First-principles data

Within DFT (r2SCAN), Zr15TaO32 [P1] is found to have a calculated density of 6.07 g/cm^3, an energy relative to competing phases of 13 meV/atom and an E_coh of 7.51 eV/atom. Al3O3(PO4) [R3m] was studied in hybrid DFT (HSE06), where its electron Fermi-surface complexity factor calculated with the HSE06 hybrid functional equals 1, its HSE06 electron effective mass along the lightest direction equals 0.44 m0, its m_e* (HSE06, heaviest direction) equals 0.44 m0, its assured HSE06 conduction-band complexity factor equals 1, its assured m*_DOS,e (HSE06) equals 0.43 m0 and its minimum vertical separation between the two lowest conduction bands near the CBM (HSE06, up to 5 eV) equals 3.30 eV. Within DFT (r2SCAN), NiMn31N32 [I4/mmm] is found to have a bulk elastic modulus of 207 GPa. γ-MnP4(001) surface (spin-restricted) was studied in DFT (r2SCAN) (remark: may be polar), where its surface formation energy equals 1.03 J m⁻². Ag2HgGeS4 [Pc] was studied in r2SCAN+rVV10, where its calculated density equals 5.63 g/cm^3, its energy relative to competing phases equals -6 meV/atom and its E_coh equals 3.22 eV/atom. Experiment gives Ag2HgGeS4 (orthorhombic) a density of 5.629 g/cm³ (X-ray density). The (100) surface of PbAl2O4 [Ama2] was studied in DFT (r2SCAN), where its surface formation energy equals 1.06 J m⁻². Within RPBE, GdOs2Al2B(001) surface [P4/mmm] is found to have a C adsorption energy (RPBE) of 1.88 eV. Within DFT (r2SCAN), tetragonal CaTiO3(112) surface [I4/mcm] (remark: from the mean of two faces 0.3 eV apart; about 0.5 eV less on a face of like energy; the crystal distorts in a learned potential) is found to have an electron affinity E_ea calculated with a semilocal XC functional of 3.94 eV and an ionization potential (semilocal DFT) of 6.68 eV.